Simulation summary

We ran DFT-PBEsol on Hg4S3Te (I-42m, #121) ((001) biaxial strain, ε = -1.2%) and found that its E(ε) − E(0) is 1.037 meV/atom and its average in-plane stress (tensile positive) is -0.493 GPa.